Within r²SCAN, monoclinic SrZn3In9 [C2/m, monoclinic] is found to have an interband ε_2 at 0.5 eV of 153, an interband ε_2 at 0.75 eV of 108, an interband ε_2 at 1 eV of 97, an interband ε_2 at 1.25 eV of 69, an interband ε_2 at 1.5 eV of 46 and an interband ε_2 at 2 eV of 24.
Within r2SCAN+rVV10, tetragonal Ag2BiSbTe4 [I-4m2, tetragonal] is found to have an interband ε_2 at 3 eV of 11 and an interband ε_2 at 5 eV of 3.9.
monoclinic Ni8As2P [C2/m, monoclinic] was studied in r²SCAN, where its interband ε_2 at 0.5 eV equals 78, its interband ε_2 at 0.75 eV equals 42, its interband ε_2 at 1 eV equals 36, its interband ε_2 at 1.25 eV equals 34, its interband ε_2 at 1.5 eV equals 29 and its interband ε_2 at 2 eV equals 18.
Within r2SCAN+rVV10, hexagonal Ba2RhCuSb2 [P-6m2, hexagonal] is found to have an interband ε_2 at 3 eV of 6.7 and an interband ε_2 at 5 eV of 5.5.
Within r²SCAN, tetragonal MgNiCu2 [I4/mmm, tetragonal] is found to have an interband ε_2 at 3 eV of 8.5 and an interband ε_2 at 5 eV of 6.3.
Within r²SCAN, rhombohedral Sc4Pt3Sn [R-3m, rhombohedral] is found to have an interband ε_2 at 0.5 eV of 71, an interband ε_2 at 0.75 eV of 54, an interband ε_2 at 1 eV of 41, an interband ε_2 at 1.25 eV of 24, an interband ε_2 at 1.5 eV of 16 and an interband ε_2 at 2 eV of 9.6.
tetragonal Sc3Te [P4/mmm, tetragonal] was studied in r²SCAN, where its interband ε_2 at 3 eV equals 11 and its interband ε_2 at 5 eV equals 7.6.
Within r2SCAN+rVV10, monoclinic La6As3PS2 [C2/m, monoclinic] is found to have an interband ε_2 at 3 eV of 6.2 and an interband ε_2 at 5 eV of 7.6.
Within r²SCAN, tetragonal MnPt6Sn [P4/mmm, tetragonal] is found to have an interband ε_2 at 3 eV of 16 and an interband ε_2 at 5 eV of 6.5.
orthorhombic CaRuB4 [Cmmm, orthorhombic] was studied in r²SCAN, where its interband ε_2 at 3 eV equals 13 and its interband ε_2 at 5 eV equals 7.2.
Within r²SCAN, La2Pt6Sb [C2/m] is found to have an interband ε_2 at 3 eV of 13 and an interband ε_2 at 5 eV of 9.1.
rhombohedral NaCd6F12 [R-3, rhombohedral] was studied in r²SCAN, where its interband ε_2 at 0.5 eV equals 6.3, its interband ε_2 at 0.75 eV equals 1.9, its interband ε_2 at 1 eV equals 0.81, its interband ε_2 at 1.25 eV equals 0.39, its interband ε_2 at 1.5 eV equals 0.20 and its interband ε_2 at 2 eV equals 0.10.